Simulation summary

According to PBEsol, BeBiO$_3$ [R3, no. 146] has an average electron effective mass of 1.77 mₑ.

At the r2SCAN+D3(BJ)-ATM level, Sc$_2$In$_2$Y$_3$N$_7$ [R3m, no. 160] shows an average electron effective mass of 0.47 mₑ.

At the HSEsol level, K$_2$LiSb [R3m, no. 160] shows an average electron effective mass of 0.18 mₑ.

At the N12 level, KCaIrH$_6$ [F$\bar{4}$3m, no. 216] shows an average electron effective mass of 0.61 mₑ.

At the HSE06 level, AuGaTe$_2$ [I$\bar{4}$2d, no. 122] (remark: doubtful: the gap is so narrow that the bands may be inverted) shows an average electron effective mass of 0.03 mₑ.

According to PBEsol, ordered In$_{0.25}$Ga$_{0.5}$Al$_{0.25}$P$_{0.75}$Sb$_{0.25}$ [Cm, no. 8] has an average electron effective mass of 0.14 mₑ.

At the r2SCAN level, LaNbS4 [I41/a] (remark: doubtful) shows an average electron effective mass of 1.81 mₑ.

According to r2SCAN+D3(BJ)-ATM, SrCdH$_2$O$_2$F$_2$ [Pm, no. 6] has an average electron effective mass of 0.48 mₑ.